Simulation summary

Br1 Cs3 H1 I1 in #11 / r2SCAN+rVV10 / principal component of the electric field gradient at the hydrogen site: 0.01 ×10²¹ V/m² / hydrogen electric field gradient (EFG) asymmetry parameter: 0.76 / abs(C_Q) for H: 0.0007 MHz / frequency of the uppermost H NQR line: 0.0007 MHz / principal component of the electric field gradient at the iodine site: -1.48 ×10²¹ V/m² / iodine electric field gradient (EFG) asymmetry parameter: 0.91
Ba1 Sr1 Zn1 in #107 / DFT (r2SCAN) / spectral width of the hyperbolic regime: 0.00 eV / mean interband ε″ (800–2500 nm): 29
Au6 Cu6 Sc1 in #71 / DFT (r2SCAN) / Drude plasma frequency: 5.13 eV / Fermi-surface rms average of v_F: 6.67 ×10⁵ m/s / bulk resistivity × electron mean free path: 13.3 ×10⁻¹⁶ Ω m² / lowest plasma frequency ω_p: 4.51 eV / maximum Drude plasma frequency: 5.49 eV / figure of merit ρλ along the optimal transport axis: 11.8 ×10⁻¹⁶ Ω m²
Cr2 Nd1 Si2 in #139 / DFT (r2SCAN) / first-neighbor distance r(Si–Si): 2.44 Å / nearest-neighbour Cr–Si distance: 2.52 Å / nearest-neighbour Nd–Si distance: 3.13 Å
Ag2HgSnSe2S2 in C2 / r2SCAN+rVV10 / number of 4d electrons per silver atom in filled states: 9.8 / Ag 4d-band center vs. VBM (occupied states): -3.30 eV / number of 5d electrons per mercury atom in filled states: 10 / Hg 5d-band center vs. VBM (occupied states): -6.82 eV / number of 5s electrons per tin atom in filled states: 1.2 / Sn 5s-band center vs. VBM (occupied states): -8.65 eV
Er2 Pb1 Pd2 in #127 / DFT (r2SCAN) / avg. Bader charge (Er): 1.60 e / avg. Bader charge (Pd): -1.28 e / avg. Bader charge (Pb): -0.64 e
Hf2 Ni9 Sb1 in #123 / DFT (r2SCAN) / shear modulus of elasticity: 92.4 GPa / Young's modulus E: 239 GPa / Poisson's ratio (μ): 0.29 / density ρ: 11.1 g/cm³ / modulus of hydrostatic compression: 194 GPa / universal elastic anisotropy (A_U): 0.21
Ba2 Mo1 O6 Sr1 in #12 / DFT (r2SCAN) / bulk modulus divided by modulus of rigidity: 3.17 / P-wave velocity V_P: 5.23 km s⁻¹ / transverse wave speed c_T: 2.46 km s⁻¹ / average sound velocity: 2.77 km s⁻¹ / Debye temperature (Θ_D): 329 K / glass limit of κ_lat: 0.90 W m-1 K-1